Relaxed structures from a DFT study of these cases:
- an N vacancy with added 2 H near the interface of Al2SiO5 on GaN(0001)
- an N vacancy near the interface of Al2SiO5 on GaN(0001)

They can include metastable forms and reference structures, such as a clean host or a free molecule. Learned potentials proposed many of the starting structures, and made any amorphous part.

A periodic cell (Al30Ga75H6N74O76Si15, charge -1), relaxed in r2SCAN:
276
Lattice="11.4785 0 0 -0.4415 11.47 0 0.5053 -0.5656 23.5528" pbc="T T T"
N 3.591 0.931 0.02
N 7.24 8.613 0.039
N 1.001 10.145 0.032
N 0.47 1.67 0.052
N 2.7 3.974 0.078
N 8.077 5.562 0.071
N 10.288 7.856 0.062
N 9.383 10.879 0.071
Ga 8.461 0.734 0.501
Ga 5.387 1.503 0.496
Ga 7.574 3.741 0.545
Ga 3.642 7.543 0.542
Ga 10.687 3.013 0.638
Ga 4.512 4.527 0.579
Ga 1.421 5.308 0.624
Ga 9.879 6.014 0.609
Ga 6.697 6.835 0.625
Ga 5.851 9.839 0.569
Ga 2.823 10.562 0.591
Ga 2.247 2.2 0.682
Ga 0.591 8.342 0.657
Ga 8.937 9.089 0.724
Ga -0.329 11.384 0.712
N 8.468 0.697 2.478
N 5.397 1.456 2.469
N 7.596 3.752 2.508
N 4.516 4.513 2.541
N 3.619 7.576 2.531
N 5.846 9.893 2.53
N 2.759 10.628 2.546
N 2.291 2.204 2.6
N 10.684 2.993 2.577
N 1.426 5.314 2.566
N 9.825 6.054 2.562
N 6.724 6.824 2.577
N 0.564 8.349 2.585
N 8.946 9.111 2.637
N -0.347 11.382 2.623
Ga 6.71 0.201 3.181
Ga 3.645 0.936 3.193
Ga 0.52 1.709 3.232
Ga 8.907 2.478 3.173
Ga 5.832 3.237 3.165
Ga 2.752 4.016 3.176
Ga 11.143 4.779 3.205
Ga 8.046 5.538 3.18
Ga 4.948 6.302 3.175
Ga 1.886 7.078 3.232
Ga 10.277 7.83 3.234
Ga 7.155 8.607 3.213
Ga 4.079 9.356 3.191
Ga 1.009 10.13 3.243
Ga 9.35 10.91 3.231
N 6.706 0.201 5.14
N 3.623 0.95 5.136
N 8.914 2.474 5.122
N 5.829 3.238 5.117
N 2.744 4.022 5.116
N 11.141 4.773 5.142
N 8.047 5.54 5.133
N 4.948 6.31 5.128
N 0.515 1.702 5.16
N 1.869 7.086 5.17
N 10.273 7.847 5.177
N 7.154 8.613 5.16
N 4.068 9.375 5.151
N 0.996 10.142 5.185
N 9.359 10.906 5.173
Ga 11.575 -0.077 5.835
Ga 8.47 0.703 5.806
Ga 5.364 1.47 5.811
Ga 2.291 2.238 5.759
Ga 10.68 2.99 5.776
Ga 7.592 3.749 5.765
Ga 4.51 4.522 5.764
Ga 1.43 5.292 5.779
Ga 9.82 6.051 5.772
Ga 6.71 6.816 5.772
Ga 3.643 7.588 5.802
Ga 0.564 8.365 5.838
Ga 8.924 9.114 5.802
Ga 5.825 9.886 5.809
Ga 2.758 10.656 5.857
N 2.234 2.276 7.662
N 10.672 2.995 7.716
N 7.599 3.749 7.709
N 4.508 4.52 7.706
N 1.423 5.31 7.714
N 9.835 6.055 7.708
N 6.712 6.816 7.718
N 3.647 7.581 7.741
N 11.571 -0.094 7.795
N 8.474 0.695 7.754
N 5.328 1.478 7.755
N 0.578 8.383 7.787
N 8.931 9.106 7.75
N 5.824 9.888 7.763
N 2.759 10.665 7.816
Ga 2.737 4.025 8.347
Ga 11.154 4.769 8.345
Ga 8.059 5.546 8.303
Ga 6.671 0.231 8.371
Ga 0.512 1.719 8.365
Ga 8.927 2.485 8.373
Ga 5.822 3.249 8.372
Ga 4.948 6.285 8.388
Ga 1.893 7.07 8.394
Ga 10.283 7.839 8.357
Ga 7.155 8.599 8.375
Ga 9.35 10.882 8.427
Ga 4.061 9.351 8.45
Ga 1.023 10.161 8.508
Ga 3.512 1.034 8.566
N 8.114 5.569 10.227
N 6.697 0.244 10.302
N 0.504 1.681 10.317
N 8.969 2.488 10.33
N 5.905 3.288 10.306
N 2.745 4.018 10.295
N 11.178 4.749 10.295
N 4.977 6.212 10.333
N 1.906 7.034 10.327
N 10.324 7.816 10.289
N 7.164 8.577 10.319
N 4.12 9.193 10.392
N 9.334 10.853 10.405
N 1.038 10.141 10.539
Ga 2.433 2.091 10.671
Ga 9.866 6.045 10.848
Ga 7.656 3.819 10.854
Ga 6.733 6.771 10.874
Ga 0.593 8.296 10.95
Ga 5.85 9.881 10.924
Ga 11.538 -0.067 11.034
Ga 8.476 0.716 10.972
Ga 10.737 2.99 10.96
Ga 4.504 4.452 10.999
Ga 1.454 5.263 10.95
Ga 8.936 9.018 11.006
Ga 5.55 1.541 11.137
Ga 3.675 7.428 11.105
H 4.047 0.227 11.424
H 4.068 2.095 11.417
Ga 2.883 10.325 11.355
H 9.082 8.66 12.487
O 2.226 2.022 12.6
O 6.011 10.398 12.629
O 7.717 3.858 12.706
O 9.849 5.724 12.706
O 6.866 6.396 12.661
O 0.929 8.126 12.769
O 11.158 0.318 12.901
O 8.494 1.082 12.852
O 11.098 3.136 12.877
O 4.181 4.093 12.864
O 1.2 5.41 12.858
O 3.606 6.901 12.864
O 5.739 1.856 12.983
O 3.31 9.728 13.081
Al 0.68 1.762 13.437
Al 3.941 2.145 13.408
Al 7.35 2.311 13.496
Al 11.153 4.807 13.488
Al 8.249 5.467 13.495
Al 2.172 6.608 13.778
Al 9.603 0.123 13.89
O 8.169 10.063 14.013
Si 6.474 10.062 14.1
Si 0.558 8.78 14.2
O 3.61 0.668 14.293
Al 6.323 6.989 14.258
Si 4.268 4.673 14.398
Si 2.911 10.581 14.369
O 10.504 8.785 14.546
O 1.294 10.191 14.491
O 8.106 7.003 14.63
O 5.956 8.616 14.582
O 5.553 5.516 14.811
O 8.825 4.493 14.854
Al 8.825 8.592 14.862
O 4.055 3.135 15.047
O 0.891 1.753 15.117
O 2.961 5.443 15.09
O 1.215 7.518 15.09
O 6.538 -0.333 15.21
O 7.421 2.329 15.182
O 11.237 5.24 15.277
O 9.885 0.642 15.496
O 3.567 10.241 15.892
Si 9.805 4.749 16.033
Al 0.127 6.758 16.424
O 8.592 9.181 16.436
Al 1.065 0.82 16.496
Si 6.761 2.41 16.592
Al 5.62 -0.382 16.655
Al 3.674 2.421 16.7
O 5.36 1.526 16.786
O 10.128 3.352 16.855
Al 2.791 5.048 16.942
O 0.774 10.597 16.924
Al 9.515 1.318 16.994
O 1.789 3.519 17.007
O 9.717 6.105 16.962
O 2.731 0.986 17.168
O 6.674 3.873 17.215
O 1.484 6.185 17.419
O 11.184 8.148 17.409
Al 2.663 10.653 17.399
O 7.815 1.565 17.581
Al 0.251 3.231 17.719
O 4.066 3.905 17.676
O 3.907 6.625 17.679
O 6.72 6.78 17.729
Si 8.148 9.68 17.85
O 6.538 10.122 17.791
O 11.336 1.381 17.874
Si 0.409 9.421 17.994
O 9.396 -0.313 18.232
Al 8.445 6.732 18.218
O 2.045 9.063 18.209
O 4.216 10.85 18.238
Al 2.429 7.329 18.441
Si 5.328 6.907 18.517
Al 5.6 4.092 18.565
O 8.453 8.429 18.848
Al 10.774 0.14 19.248
O 11.324 4.105 19.171
Al 5.439 10.073 19.229
O 11.253 10.175 19.239
O 8.828 5.311 19.274
O 4.968 8.31 19.275
Al 7.552 1.728 19.41
O 9.175 2.549 19.477
O 5.387 5.585 19.537
O 6.206 2.821 19.626
Si 9.767 4.096 19.669
O 7.102 0.082 19.983
O 2.073 6.965 20.044
O 10.693 0.901 20.898
O 5.355 10.023 21.088
O 1.76 -0.364 21.294
O 7.666 1.985 21.348
O 1.424 2.57 21.298
O 10.128 3.829 21.3
O 2.333 4.73 21.3
O 9.396 7.296 21.302
O 6.361 7.495 21.338
O 8.048 9.852 21.345
O 4.612 2.613 21.404
O 2.934 9.046 21.354
Al 9.443 2.15 21.529
Si 6.242 2.939 21.513
O 6.7 4.482 21.492
Al 5.671 5.876 21.5
O 0.295 6.034 21.468
Si 2.421 6.36 21.489
O 4.056 6.681 21.493
Al 4.612 8.436 21.529
O 0.239 8.653 21.452
Si 6.762 10.799 21.487
Al 0.468 4.239 21.565
Al 7.937 8.134 21.69
Al 0.838 0.994 21.753
Al 3.055 3.21 21.788
Si 1.528 9.598 21.812
Si 10.881 7.321 21.86
H 4.048 0.364 22.553
H 8.546 5.011 22.604
H 9.886 10.236 22.605
N 7.183 -0.336 23.254
N 9.469 1.939 23.423
N 6.315 2.7 23.412
N 2.32 6.533 23.363
N 11.697 4.179 23.505
N 5.478 5.725 23.521
N 4.635 8.744 23.49

A periodic cell (Al30Ga75H6N74O76Si15, charge +3), relaxed in r2SCAN:
276
Lattice="11.4785 0 0 -0.4415 11.47 0 0.5053 -0.5656 23.5528" pbc="T T T"
N 3.594 0.912 0.026
N 10.282 7.83 0.042
N 7.242 8.595 0.039
N 0.998 10.123 0.025
N 0.479 1.652 0.057
N 2.705 3.947 0.071
N 8.078 5.539 0.061
N 9.385 10.859 0.072
Ga 8.465 0.702 0.511
Ga 5.389 1.483 0.486
Ga 3.638 7.515 0.531
Ga 7.575 3.73 0.555
Ga 4.515 4.505 0.557
Ga 1.417 5.28 0.604
Ga 9.88 5.992 0.59
Ga 6.702 6.815 0.615
Ga 0.584 8.316 0.633
Ga 5.853 9.817 0.559
Ga 2.814 10.545 0.586
Ga 2.253 2.182 0.682
Ga 10.702 2.993 0.653
Ga 8.945 9.066 0.711
Ga -0.328 11.364 0.704
N 8.472 0.678 2.486
N 5.397 1.44 2.477
N 7.598 3.735 2.515
N 4.512 4.491 2.532
N 3.614 7.547 2.526
N 5.847 9.871 2.522
N 2.294 2.184 2.616
N 10.689 2.972 2.595
N 1.423 5.286 2.562
N 9.826 6.028 2.555
N 6.722 6.801 2.574
N 0.56 8.321 2.572
N 8.947 9.09 2.631
N 2.755 10.61 2.558
N -0.348 11.369 2.625
Ga 5.833 3.229 3.141
Ga 4.082 9.324 3.149
Ga 6.717 0.174 3.151
Ga 3.645 0.918 3.178
Ga 0.521 1.689 3.227
Ga 8.908 2.461 3.165
Ga 2.751 3.999 3.163
Ga 11.142 4.761 3.199
Ga 8.048 5.521 3.167
Ga 4.947 6.278 3.153
Ga 1.879 7.052 3.213
Ga 10.273 7.804 3.211
Ga 7.156 8.585 3.188
Ga 0.994 10.101 3.209
Ga 9.35 10.886 3.212
N 6.721 0.17 5.123
N 8.914 2.46 5.132
N 5.833 3.239 5.11
N 2.74 3.999 5.136
N 8.044 5.523 5.132
N 4.941 6.282 5.122
N 7.146 8.594 5.148
N 4.072 9.335 5.126
N 3.627 0.93 5.184
N 0.521 1.69 5.184
N 11.14 4.753 5.153
N 1.86 7.059 5.171
N 10.26 7.824 5.167
N 0.972 10.111 5.171
N 9.36 10.888 5.164
Ga 5.427 1.466 5.71
Ga 2.276 2.236 5.733
Ga 6.703 6.798 5.74
Ga 2.743 10.576 5.74
Ga 11.563 -0.095 5.808
Ga 8.48 0.685 5.779
Ga 10.675 2.977 5.772
Ga 7.596 3.742 5.752
Ga 4.506 4.509 5.755
Ga 1.422 5.271 5.777
Ga 9.812 6.032 5.752
Ga 3.637 7.554 5.773
Ga 0.541 8.331 5.807
Ga 8.915 9.096 5.768
Ga 5.821 9.859 5.775
N 8.474 0.685 7.743
N 5.397 1.478 7.706
N 10.689 2.973 7.739
N 7.588 3.737 7.722
N 4.492 4.505 7.724
N 1.426 5.265 7.74
N 9.824 6.034 7.704
N 6.691 6.802 7.697
N 3.63 7.563 7.732
N 8.909 9.101 7.729
N 5.795 9.874 7.749
N 11.556 -0.092 7.786
N 2.277 2.221 7.769
N 0.551 8.361 7.779
N 2.735 10.606 7.767
Ga 3.628 0.938 7.964
Ga 6.702 0.192 8.338
Ga 8.923 2.472 8.35
Ga 11.137 4.761 8.343
Ga 8.041 5.55 8.278
Ga 10.239 7.824 8.321
Ga 7.138 8.581 8.335
Ga 0.501 1.69 8.388
Ga 5.816 3.263 8.362
Ga 2.748 4.015 8.387
Ga 4.941 6.284 8.371
Ga 1.875 7.052 8.358
Ga 4.048 9.317 8.418
Ga 0.972 10.146 8.439
Ga 9.334 10.866 8.4
N 8.056 5.578 10.211
N 6.652 0.239 10.277
N 8.937 2.486 10.325
N 5.818 3.265 10.326
N 11.15 4.756 10.314
N 4.944 6.242 10.332
N 1.868 7.05 10.303
N 10.224 7.814 10.269
N 7.106 8.586 10.277
N 0.526 1.683 10.368
N 2.742 3.997 10.378
N 4.019 9.264 10.39
N 9.297 10.87 10.386
N 0.951 10.18 10.453
H 3.761 1.274 10.741
Ga 7.614 3.833 10.798
Ga 9.803 6.04 10.847
Ga 8.434 0.708 10.95
Ga 1.415 5.308 10.948
Ga 6.705 6.799 10.89
Ga 0.475 8.277 10.853
Ga 5.796 9.875 10.863
Ga 2.24 2.284 10.985
Ga 10.683 3.008 10.962
Ga 8.86 9.041 10.995
Ga 11.462 -0.067 11.073
Ga 5.514 1.538 11.084
Ga 4.518 4.514 11.068
Ga 3.637 7.425 11.095
Ga 2.601 10.023 11.4
H 8.977 8.772 12.494
O 7.711 3.961 12.648
O 0.969 8.494 12.602
O 6.053 10.33 12.564
O 2.022 1.778 12.749
O 9.826 5.772 12.719
O 6.857 6.508 12.691
O 8.479 1.119 12.835
O 5.802 1.802 12.891
O 11.069 3.171 12.892
O 4.208 4.322 12.858
O 1.21 5.482 12.85
O 3.544 7.173 12.898
O 11.037 0.292 12.951
O 3.39 10.183 12.996
H 2.766 1.496 13.393
Al 7.443 2.427 13.388
Al 11.155 4.869 13.465
Al 8.222 5.549 13.527
Al 0.43 1.734 13.587
Al 9.495 0.147 13.948
Al 2.294 6.501 13.864
Si 0.557 8.818 14.119
Si 6.389 10.076 14.067
O 8.06 10.124 14.124
Al 6.308 7.058 14.321
O 3.589 0.802 14.422
Si 4.384 4.61 14.419
O 10.497 8.836 14.437
Si 2.882 10.673 14.437
O 1.325 10.205 14.501
Al 5.198 1.536 14.581
O 8.097 7.075 14.67
O 5.888 8.689 14.692
O 5.616 5.545 14.841
O 8.726 4.47 14.876
O 1.18 7.494 14.943
Al 8.848 8.647 14.897
O 6.206 -0.183 15.004
O 6.895 2.368 15.026
O 3.05 5.386 15.113
O 0.816 1.702 15.22
O 4.28 3.127 15.163
O 11.198 5.247 15.237
O 9.656 0.879 15.476
O 3.547 10.261 15.916
Si 9.771 4.765 16.015
Al 0.126 6.758 16.385
O 8.747 9.337 16.439
Al 1.071 0.81 16.612
Si 6.682 2.454 16.621
O 5.293 1.476 16.666
Al 5.192 11.003 16.702
Al 3.509 2.531 16.803
O 10.157 3.376 16.814
O 9.711 6.127 16.928
O 0.798 10.588 16.929
O 1.857 3.531 16.962
Al 2.874 5.124 16.983
Al 9.524 1.443 17.088
O 6.64 3.907 17.212
O 2.725 1.003 17.264
O 11.203 8.158 17.339
O 1.506 6.214 17.364
O 7.737 1.554 17.472
Al 2.66 10.66 17.474
Al 0.29 3.262 17.68
O 3.914 6.636 17.68
O 6.737 6.782 17.681
O 6.546 10.157 17.692
O 4.063 3.933 17.778
Si 8.183 9.741 17.84
O 11.352 1.403 17.891
Si 0.395 9.414 17.993
Al 8.448 6.731 18.224
O 2.034 9.073 18.249
O 9.355 -0.228 18.268
O 4.238 10.849 18.253
Si 5.362 6.926 18.497
Al 2.428 7.342 18.46
Al 5.621 4.116 18.625
O 8.429 8.458 18.801
O 11.342 4.114 19.124
O 9.199 2.514 19.228
O 8.833 5.275 19.226
O 5.015 8.339 19.214
Al 5.476 10.083 19.246
O 11.19 10.164 19.208
Al 10.753 0.155 19.288
Al 7.58 1.703 19.39
O 5.427 5.625 19.535
O 6.223 2.785 19.591
Si 9.773 4.045 19.597
O 7.102 0.054 19.958
O 2.063 6.929 20.041
O 10.68 0.901 20.926
O 5.356 10.017 21.096
O 10.116 3.74 21.222
O 1.733 -0.395 21.27
O 7.728 1.997 21.285
O 1.433 2.546 21.28
O 2.338 4.709 21.296
O 9.383 7.288 21.269
O 6.353 7.507 21.342
O 2.936 9.032 21.345
O 8.058 9.844 21.335
O 4.632 2.606 21.384
O 0.254 5.986 21.442
O 0.244 8.616 21.431
Si 6.26 2.926 21.506
Al 0.465 4.208 21.541
O 6.7 4.47 21.461
Al 5.683 5.878 21.504
Si 2.439 6.335 21.486
O 4.064 6.676 21.483
Si 6.769 10.78 21.491
Al 9.468 2.11 21.628
Al 4.61 8.436 21.562
Al 7.937 8.127 21.695
Al 0.852 0.977 21.759
Al 3.066 3.187 21.774
Si 10.869 7.289 21.833
Si 1.521 9.571 21.799
H 4.048 0.344 22.557
H 8.537 4.985 22.592
H 9.888 10.218 22.605
N 7.19 -0.349 23.252
N 6.333 2.675 23.392
N 2.318 6.506 23.352
N 9.471 1.917 23.477
N 11.69 4.147 23.488
N 5.483 5.706 23.514
N 4.629 8.726 23.505

A periodic cell (Al30Ga75H6N74O76Si15, charge +1), relaxed in r2SCAN:
276
Lattice="11.4785 0 0 -0.4415 11.47 0 0.5053 -0.5656 23.5528" pbc="T T T"
N 3.589 0.924 0.019
N 0.472 1.663 0.05
N 10.281 7.843 0.046
N 7.239 8.607 0.035
N 0.996 10.135 0.022
N 2.701 3.963 0.072
N 8.076 5.551 0.06
N 9.38 10.871 0.067
Ga 8.461 0.718 0.511
Ga 5.384 1.495 0.493
Ga 3.64 7.529 0.545
Ga 7.572 3.74 0.555
Ga 4.512 4.518 0.568
Ga 1.416 5.295 0.616
Ga 9.875 6.006 0.603
Ga 6.701 6.828 0.623
Ga 0.583 8.331 0.643
Ga 5.85 9.828 0.568
Ga 2.815 10.557 0.589
Ga 2.247 2.194 0.682
Ga 10.692 3.004 0.65
Ga 8.94 9.079 0.716
Ga -0.331 11.375 0.704
N 8.468 0.693 2.481
N 5.396 1.453 2.468
N 7.592 3.749 2.51
N 4.513 4.506 2.531
N 3.616 7.564 2.529
N 5.847 9.885 2.524
N 2.756 10.623 2.546
N 2.288 2.202 2.604
N 10.681 2.99 2.585
N 1.421 5.308 2.562
N 9.822 6.045 2.558
N 6.722 6.815 2.575
N 0.561 8.339 2.573
N 8.947 9.103 2.63
N -0.349 11.379 2.617
Ga 6.712 0.192 3.166
Ga 3.642 0.932 3.182
Ga 0.514 1.704 3.224
Ga 8.902 2.476 3.173
Ga 5.828 3.238 3.158
Ga 2.75 4.018 3.169
Ga 11.14 4.778 3.207
Ga 8.045 5.532 3.183
Ga 4.947 6.292 3.171
Ga 1.881 7.072 3.227
Ga 10.276 7.821 3.226
Ga 7.157 8.598 3.203
Ga 4.079 9.345 3.172
Ga 1.001 10.12 3.225
Ga 9.35 10.901 3.219
N 6.714 0.192 5.125
N 3.62 0.952 5.144
N 8.905 2.479 5.127
N 5.823 3.243 5.114
N 2.74 4.03 5.119
N 11.139 4.777 5.15
N 8.044 5.531 5.139
N 4.944 6.298 5.128
N 4.073 9.362 5.135
N 0.505 1.707 5.159
N 1.866 7.085 5.171
N 10.273 7.841 5.171
N 7.156 8.603 5.151
N 0.987 10.135 5.171
N 9.362 10.902 5.161
Ga 2.272 2.255 5.721
Ga 11.572 -0.078 5.816
Ga 8.478 0.7 5.787
Ga 5.391 1.469 5.756
Ga 10.669 2.998 5.771
Ga 7.579 3.749 5.776
Ga 4.506 4.519 5.775
Ga 1.424 5.297 5.785
Ga 9.813 6.052 5.774
Ga 6.705 6.809 5.763
Ga 3.643 7.579 5.793
Ga 0.557 8.362 5.832
Ga 8.927 9.11 5.784
Ga 5.831 9.876 5.789
Ga 2.754 10.627 5.794
N 8.486 0.698 7.734
N 5.359 1.465 7.719
N 2.225 2.286 7.66
N 10.664 3.011 7.722
N 7.561 3.739 7.736
N 4.495 4.511 7.732
N 1.42 5.314 7.736
N 9.822 6.061 7.718
N 6.699 6.804 7.71
N 3.649 7.584 7.736
N 8.939 9.11 7.732
N 5.835 9.877 7.741
N 11.575 -0.079 7.78
N 0.579 8.397 7.789
N 2.76 10.651 7.778
Ga 3.558 1.014 8.188
Ga 0.483 1.725 8.349
Ga 8.042 5.544 8.305
Ga 7.172 8.58 8.341
Ga 6.706 0.206 8.358
Ga 8.911 2.486 8.358
Ga 5.786 3.226 8.42
Ga 2.73 4.038 8.365
Ga 11.14 4.787 8.353
Ga 4.94 6.289 8.404
Ga 1.896 7.089 8.391
Ga 10.281 7.848 8.361
Ga 4.08 9.346 8.435
Ga 9.356 10.882 8.408
Ga 1.018 10.18 8.502
H 3.182 1.345 9.812
N 8.071 5.534 10.233
N 6.762 0.194 10.272
N 0.447 1.717 10.322
N 8.925 2.497 10.321
N 2.719 4.023 10.349
N 11.163 4.78 10.317
N 1.919 7.081 10.326
N 10.339 7.837 10.296
N 7.213 8.531 10.281
N 5.749 3.12 10.374
N 4.947 6.228 10.356
N 4.143 9.261 10.375
N 9.359 10.865 10.384
N 1.113 10.257 10.508
Ga 2.2 2.269 10.818
Ga 7.539 3.772 10.807
Ga 5.928 9.837 10.825
Ga 8.481 0.709 10.935
Ga 10.659 3.034 10.947
Ga 9.829 6.068 10.857
Ga 6.716 6.763 10.882
Ga 0.633 8.399 10.917
Ga 11.544 -0.072 11.037
Ga 1.434 5.343 10.954
Ga 8.957 9.032 10.996
Ga 4.509 4.461 11.059
Ga 3.664 7.512 11.138
Ga 5.337 1.203 11.199
Ga 3.134 10.648 11.326
H 9.049 8.79 12.509
O 2.045 1.76 12.621
O 6.032 10.298 12.561
O 7.712 3.93 12.656
O 9.825 5.75 12.731
O 6.852 6.476 12.689
O 0.825 8.212 12.716
O 8.519 1.103 12.838
O 11.073 0.271 12.933
O 5.846 1.76 12.929
O 11.071 3.155 12.884
O 4.197 4.265 12.855
O 1.224 5.432 12.867
O 3.583 7.088 12.92
O 3.359 9.906 13.036
H 2.795 1.458 13.223
Al 7.448 2.389 13.386
Al 0.476 1.72 13.516
Al 11.161 4.848 13.46
Al 8.214 5.516 13.514
Al 2.253 6.532 13.848
Al 9.533 0.108 13.916
Si 6.386 10.048 14.061
O 8.061 10.101 14.119
Si 0.527 8.773 14.172
O 3.615 0.705 14.339
Al 6.279 7.018 14.301
Si 4.346 4.585 14.405
Si 2.886 10.574 14.39
O 1.299 10.175 14.494
Al 5.191 1.493 14.561
O 10.484 8.831 14.578
O 8.077 7.036 14.67
O 5.904 8.657 14.698
O 5.58 5.513 14.847
O 8.699 4.449 14.885
Al 8.81 8.613 14.898
O 6.211 -0.222 15.02
O 6.921 2.334 15.045
O 1.186 7.484 15.044
O 3.016 5.362 15.111
O 0.837 1.694 15.163
O 4.254 3.087 15.16
O 11.179 5.224 15.248
O 9.7 0.789 15.476
O 3.528 10.22 15.918
Si 9.75 4.743 16.009
Al 0.105 6.74 16.41
Al 1.039 0.768 16.543
O 8.655 9.255 16.46
Si 6.67 2.431 16.621
O 5.287 1.446 16.675
Al 5.154 10.968 16.691
Al 3.479 2.508 16.779
O 10.125 3.342 16.807
O 1.831 3.504 16.949
O 9.688 6.098 16.937
O 0.755 10.553 16.927
Al 9.514 1.395 17.05
Al 2.845 5.102 16.96
O 2.691 0.971 17.215
O 6.611 3.882 17.22
O 1.48 6.173 17.397
O 11.172 8.108 17.425
Al 2.63 10.633 17.447
O 7.749 1.56 17.49
Al 0.264 3.233 17.657
O 3.894 6.625 17.683
O 6.717 6.77 17.7
O 6.512 10.147 17.716
O 4.029 3.909 17.774
O 11.33 1.375 17.862
Si 8.143 9.712 17.858
Si 0.372 9.391 18.013
Al 8.432 6.725 18.224
O 2.013 9.053 18.248
O 9.342 -0.261 18.262
O 4.198 10.832 18.255
Si 5.337 6.914 18.505
Al 2.401 7.319 18.459
Al 5.583 4.1 18.619
O 8.397 8.445 18.84
O 11.325 4.099 19.096
O 8.825 5.28 19.245
O 4.994 8.328 19.231
Al 5.441 10.08 19.248
O 11.187 10.163 19.227
Al 10.741 0.147 19.273
O 9.184 2.516 19.301
Al 7.563 1.71 19.395
O 5.396 5.608 19.54
O 6.206 2.787 19.6
Si 9.771 4.053 19.606
O 7.083 0.062 19.959
O 2.059 6.939 20.055
O 10.679 0.902 20.912
O 5.348 10.02 21.097
O 10.128 3.76 21.232
O 1.736 -0.385 21.27
O 7.704 1.991 21.299
O 1.426 2.557 21.284
O 2.33 4.719 21.303
O 9.382 7.302 21.276
O 6.352 7.506 21.338
O 2.934 9.04 21.344
O 8.048 9.857 21.333
O 4.62 2.612 21.389
O 0.242 5.994 21.443
O 0.244 8.623 21.433
Si 6.249 2.929 21.515
O 6.696 4.472 21.463
Al 5.68 5.88 21.51
Si 2.439 6.344 21.496
O 4.063 6.68 21.486
Si 6.758 10.791 21.49
Al 9.457 2.122 21.594
Al 0.462 4.221 21.566
Al 4.608 8.438 21.562
Al 7.933 8.138 21.69
Al 0.845 0.984 21.753
Al 3.057 3.198 21.782
Si 10.867 7.3 21.84
Si 1.521 9.581 21.801
H 4.045 0.357 22.551
H 8.54 5.001 22.593
H 9.881 10.23 22.6
N 7.183 -0.338 23.25
N 6.325 2.687 23.393
N 2.316 6.521 23.354
N 9.466 1.929 23.454
N 11.688 4.162 23.497
N 5.481 5.717 23.515
N 4.629 8.735 23.501
